Mg3Cd3Se5Te (P3m1); PBEsol; me*: 0.11 m0
Pb₂BiScBa₂O₉ (Cmmm); PBEsol; optical transition energy (median): 5.013 eV